At the DFT-r2SCAN level, Ta2Ir2InSb (space group I-42d, no. 122) shows a largest shear thickness coupling k2 of 3.2 %, a largest clamped film e31f of 0.93 C/m² and a largest harvesting figure of 3.8 GPa.